Crystal & System & Functional & Computed widest gap near the Fermi level [eV] & Computed gap between filled and empty levels [eV] \\
\hline
spinel Sc2ZnO4 & S replacing O, 3.12% S doping & DFT (r2SCAN) & 3.039 & 3.039 \\